DFT results

Within r2SCAN with spin–orbit coupling, MgCd3O4 (space group Pmmm) is found to have a spin splitting of the valence band of 0.00 meV, a valence-band linear Rashba/Dresselhaus spin-splitting coefficient of 0.00 eV Å, a conduction band spin-splitting energy of 0.00 meV and a conduction band spin splitting parameter α$_{c}$ of 0.00 eV Å. Within r2SCAN with spin–orbit coupling, C$_{15}$H$_{15}$N$_{5}$O$_{3}$Zn (space group P$\bar{1}$) is found to have a spin splitting of the valence band of 0.00 meV, a valence-band linear Rashba/Dresselhaus spin-splitting coefficient of 0.00 eV Å, a conduction band spin-splitting energy of 0.00 meV and a conduction band spin splitting parameter α$_{c}$ of 0.00 eV Å. BaCaTiO4 (space group P21/m) was studied in r2SCAN with spin–orbit coupling, where its spin splitting of the valence band equals 0.00 meV, its valence-band linear Rashba/Dresselhaus spin-splitting coefficient equals 0.00 eV Å, its conduction band spin-splitting energy equals 0.00 meV and its conduction band spin splitting parameter α$_{c}$ equals 0.00 eV Å. CsRbSnTe$_{3}$ (space group P$\bar{1}$) was studied in r2SCAN with spin–orbit coupling, where its spin splitting of the valence band equals 0.00 meV, its valence-band linear Rashba/Dresselhaus spin-splitting coefficient equals 0.00 eV Å, its conduction band spin-splitting energy equals 0.00 meV and its conduction band spin splitting parameter α$_{c}$ equals 0.00 eV Å. Within r2SCAN with spin–orbit coupling, BiHfTaO$_{6}$ (space group P$\bar{3}$1c) is found to have a spin splitting of the valence band of 0.00 meV, a valence-band linear Rashba/Dresselhaus spin-splitting coefficient of 0.00 eV Å, a conduction band spin-splitting energy of 0.00 meV and a conduction band spin splitting parameter α$_{c}$ of 0.00 eV Å. Within r2SCAN with spin–orbit coupling, CsHg(NO$_{3}$)Cl$_{2}$ (space group P6$_{3}$/mmc) is found to have a spin splitting of the valence band of 0.00 meV, a valence-band linear Rashba/Dresselhaus spin-splitting coefficient of 0.00 eV Å, a conduction band spin-splitting energy of 0.00 meV and a conduction band spin splitting parameter α$_{c}$ of 0.00 eV Å. Within r2SCAN with spin–orbit coupling, LaGaBr$_{4}$ (space group C2/m) is found to have a spin splitting of the valence band of 0.00 meV, a valence-band linear Rashba/Dresselhaus spin-splitting coefficient of 0.00 eV Å, a conduction band spin-splitting energy of 0.00 meV and a conduction band spin splitting parameter α$_{c}$ of 0.00 eV Å. Within r2SCAN with spin–orbit coupling, C$_{15}$H$_{14}$O$_{2}$ (space group P$\bar{1}$) is found to have a spin splitting of the valence band of 0.00 meV, a valence-band linear Rashba/Dresselhaus spin-splitting coefficient of 0.00 eV Å, a conduction band spin-splitting energy of 0.00 meV and a conduction band spin splitting parameter α$_{c}$ of 0.00 eV Å. RbAuH (space group Cmmm) was studied in r2SCAN with spin–orbit coupling, where its spin splitting of the valence band equals 0.00 meV, its valence-band linear Rashba/Dresselhaus spin-splitting coefficient equals 0.00 eV Å, its conduction band spin-splitting energy equals 0.00 meV and its conduction band spin splitting parameter α$_{c}$ equals 0.00 eV Å. ordered K$_{2}$Sn$_{0.5}$Si$_{0.5}$Se$_{3}$ (space group P1) was studied in r2SCAN with spin–orbit coupling, where its spin splitting of the valence band equals 42 meV, its conduction band spin-splitting energy equals 0.00 meV and its conduction band spin splitting parameter α$_{c}$ equals 0.06 eV Å. Within r2SCAN with spin–orbit coupling, AgCuZrSe$_{3}$ (space group P2$_{1}$/m) is found to have a spin splitting of the valence band of 0.00 meV, a valence-band linear Rashba/Dresselhaus spin-splitting coefficient of 0.00 eV Å, a conduction band spin-splitting energy of 0.00 meV and a conduction band spin splitting parameter α$_{c}$ of 0.00 eV Å. MgSn$_{2}$Te$_{3}$ (space group Fddd) was studied in r2SCAN with spin–orbit coupling, where its spin splitting of the valence band equals 0.00 meV, its valence-band linear Rashba/Dresselhaus spin-splitting coefficient equals 0.00 eV Å, its conduction band spin-splitting energy equals 0.00 meV and its conduction band spin splitting parameter α$_{c}$ equals 0.00 eV Å. LaZnGeBr (space group R$\bar{3}$m) was studied in r2SCAN with spin–orbit coupling, where its spin splitting of the valence band equals 0.00 meV, its valence-band linear Rashba/Dresselhaus spin-splitting coefficient equals 0.00 eV Å, its conduction band spin-splitting energy equals 0.00 meV and its conduction band spin splitting parameter α$_{c}$ equals 0.00 eV Å. Ba2Zn2AsPO (space group Cm) was studied in r2SCAN with spin–orbit coupling, where its spin splitting of the valence band equals 0.00 meV, its valence-band linear Rashba/Dresselhaus spin-splitting coefficient equals 0.09 eV Å, its conduction band spin-splitting energy equals 0.00 meV and its conduction band spin splitting parameter α$_{c}$ equals 0.05 eV Å. Within r2SCAN with spin–orbit coupling, C14H17NO3S (space group P21) is found to have a spin splitting of the valence band of 0.00 meV and a conduction band spin-splitting energy of 0.00 meV. BaLa$_{2}$Sc$_{2}$O$_{7}$ (space group P4$_{2}$/mnm) was studied in r2SCAN with spin–orbit coupling, where its spin splitting of the valence band equals 0.00 meV, its valence-band linear Rashba/Dresselhaus spin-splitting coefficient equals 0.00 eV Å, its conduction band spin-splitting energy equals 0.00 meV and its conduction band spin splitting parameter α$_{c}$ equals 0.00 eV Å.